{"compound": "ordered Mg0.6Zn0.4", "space_group": "No. 12", "system": "Al_Zn, 1-in-12 replacement", "method": "HISS", "electronic density of states near the Fermi level (within about 0.4 eV) [states/eV per atom]": 0.260}
{"compound": "Ag6Au", "space_group": "No. 69", "method": "BEEF-vdW", "electronic density of states near the Fermi level (within about 0.4 eV) [states/eV per atom]": 0.264}
{"compound": "STi3", "space_group": "No. 63", "method": "N12", "electronic density of states near the Fermi level (within about 0.4 eV) [states/eV per atom]": 0.909}
{"compound": "CoLa3", "space_group": "No. 62", "method": "vdW-DF2", "electronic density of states near the Fermi level (within about 0.4 eV) [states/eV per atom]": 1.215}
{"compound": "Cu2C3S3", "space_group": "P-1", "system": "Si substituting for C (site 3 of 3), 16.7% Si", "method": "HSE06", "electronic density of states near the Fermi level (within about 0.4 eV) [states/eV per atom]": 0.173}
{"compound": "IrTa", "space_group": "No. 51", "method": "r2SCAN+rVV10", "electronic density of states near the Fermi level (within about 0.4 eV) [states/eV per atom]": 0.727}
{"compound": "Nb2S7TeW2", "space_group": "No. 156", "system": "Sb_W (site 2 of 2), 1-in-6 replacement", "method": "r2SCAN+D3(BJ)-ATM", "electronic density of states near the Fermi level (within about 0.4 eV) [states/eV per atom]": 0.480}
{"compound": "Ca2LaYGa4Si2Ge2", "space_group": "C2/m", "method": "SG4", "electronic density of states near the Fermi level (within about 0.4 eV) [states/eV per atom]": 0.359}
{"compound": "AgCrTi2", "space_group": "No. 123", "system": "Fe_Cr, 25% Fe-doped", "method": "PBEsol", "electronic density of states near the Fermi level (within about 0.4 eV) [states/eV per atom]": 0.976}
{"compound": "Au5BiCu", "space_group": "No. 123", "method": "r2SCAN", "electronic density of states near the Fermi level (within about 0.4 eV) [states/eV per atom]": 0.339}
{"compound": "Ge6Nb2W", "space_group": "No. 21", "method": "r2SCAN+SOC", "electronic density of states near the Fermi level (within about 0.4 eV) [states/eV per atom]": 0.321}
{"compound": "La2AuGa7", "space_group": "P-4m2", "system": "neutral He interstitial, 30-atom cell", "method": "r2SCAN", "electronic density of states near the Fermi level (within about 0.4 eV) [states/eV per atom]": 0.266}
{"compound": "F6IrZn", "space_group": "No. 148", "system": "Cu_i^{0}, 32-atom simulation cell", "method": "PBEsol", "electronic density of states near the Fermi level (within about 0.4 eV) [states/eV per atom]": 0.671, "spin polarisation near the Fermi level [%]": -39.67, "net spin magnetisation per cell [Bohr magnetons]": 2.999, "largest atomic spin magnetic moment [Bohr magnetons]": 0.418}
{"compound": "BCa2Ir", "space_group": "No. 160", "method": "vdW-DF", "electronic density of states near the Fermi level (within about 0.4 eV) [states/eV per atom]": 0.595}
{"compound": "LaRhSi2", "space_group": "No. 15", "system": "Y_La, 1-in-8 replacement", "method": "r2SCAN+SOC", "electronic density of states near the Fermi level (within about 0.4 eV) [states/eV per atom]": 0.496}
{"compound": "Mg2Pd3Sc3", "space_group": "No. 193", "system": "Lu_Sc, 1-in-12 replacement", "method": "SCAN+rVV10", "electronic density of states near the Fermi level (within about 0.4 eV) [states/eV per atom]": 0.710}
{"compound": "Al2Ir3Y", "space_group": "No. 191", "method": "r2SCAN", "electronic density of states near the Fermi level (within about 0.4 eV) [states/eV per atom]": 0.573, "VRH shear modulus G [GPa]": 101.7, "E_VRH [GPa]": 258.9, "elastic modulus C11 [GPa]": 332.3, "elastic modulus C12 [GPa]": 104.1, "elastic modulus C13 [GPa]": 126.5}
{"compound": "In3Ru2Sc3", "space_group": "No. 189", "system": "Ga_In, 1-in-9 replacement", "method": "vdW-DF-cx", "electronic density of states near the Fermi level (within about 0.4 eV) [states/eV per atom]": 0.705}
{"compound": "Ag2F5Zn", "space_group": "No. 9", "method": "PBEsol", "electronic density of states near the Fermi level (within about 0.4 eV) [states/eV per atom]": 0.440}
{"compound": "Mo3Te8Ti", "space_group": "No. 25", "method": "r2SCAN+rVV10", "electronic density of states near the Fermi level (within about 0.4 eV) [states/eV per atom]": 0.428}
{"compound": "Co3NiSe8", "space_group": "No. 12", "method": "r2SCAN", "electronic density of states near the Fermi level (within about 0.4 eV) [states/eV per atom]": 0.516}
{"compound": "HfPd6Sc", "space_group": "No. 123", "system": "Cu_Pd (next to 8 Pd and 4 Sc), 1-in-24 replacement", "method": "vdW-DF2", "remark": "doubtful", "electronic density of states near the Fermi level (within about 0.4 eV) [states/eV per atom]": 0.171}
{"compound": "Ca2Pt3RuSi4", "space_group": "No. 115", "system": "Va_Pt^{0} (5-fold site), 30-atom simulation cell", "method": "MS-B86bl", "electronic density of states near the Fermi level (within about 0.4 eV) [states/eV per atom]": 0.353}
{"compound": "Fe3SiZr2", "space_group": "No. 194", "method": "PBEsol", "electronic density of states near the Fermi level (within about 0.4 eV) [states/eV per atom]": 0.700, "spin polarisation near the Fermi level [%]": -13.34, "largest atomic spin magnetic moment [Bohr magnetons]": 1.546}